First-principles data

| crystal | space group | system | theory | DOS within ~0.2 eV of EF [states/eV per atom] |
|---|---|---|---|---|
| rhombohedral Hf4N3 | R-3m | -3% (0001) biaxial strain | WC | 0.472 |
| tetragonal PbGe3 | P-4m2 | +0.5% (110) biaxial strain | HSE06 | 0.043 |
| tetragonal Nb4W5 | I4/mmm | [110] axis strained uniaxially by +1.2% | HSE03 | 0.539 |
| orthorhombic La4PSbAs2 | Cmmm | -2.25% (001) biaxial strain | HSE06 | 0.047 |